Computed values

compound	space group	system	theory	remark	result
Bi16Ge16RuTe47	P1	-	r2SCAN+rVV10	the magnetic order is undecided	largest site-resolved magnetic moment 0.80 μB; magnetization 0.00 T; Fermi-level spin polarization magnitude 12 %; E(lowest non-FM order) − E(FM) 0.0 meV per magnetic atom
AcTe	Fm-3m	-	LDA	-	volumetric mass density 8.36 g/cc; energy above the convex hull of competing phases -116 meV atom⁻¹; electronic DOS g(EF) 0.62 per eV per atom
chalcopyrite silver gallium selenide	-	(1 1 0) surface	r²SCAN	-	ionization energy 5.93 eV
hafnium gallium carbide (Hf2GaC)	P63/mmc	(0001) surface, slab: large	RPBE	-	*CO adsorption energy ΔE from RPBE -2.50 eV
Zn2CdTe2S	Cmc21	-	HSE06	-	calculated Eg^dir 2.21 eV
cesium zirconium arsenide (Cs2ZrAs2)	Ibam	(1 0 0) surface	r²SCAN	-	specific surface energy 0.23 J/m²
Y2Fe5Ni3B2	P6mm	(0001) surface, sites: 1	RPA, on RPBE's structures	-	RPA adsorption energy of Cl -2.38 eV
In24RuAs7Se24	P1	-	r2SCAN+rVV10	-	volumetric mass density 5.53 g/cc; energy above the convex hull of competing phases 77 meV atom⁻¹; cohesive energy of the solid 3.32 eV per atom
AgCuCdSiTe4	I-4	-	r2SCAN+rVV10	-	formation energy -0.19 eV per atom
potassium cadmium telluride (K2CdTe2)	Ibam	-	r2SCAN+rVV10	-	net magnetic moment μ 0.00 μB per atom
copper mercury indium telluride (CuHgInTe3)	Cm	(3 1 -1) surface	r2SCAN+rVV10	-	specific surface energy 0.47 J/m²
CuSb	P63/mmc	(11-22) surface	r²SCAN	-	electron work function 4.56 eV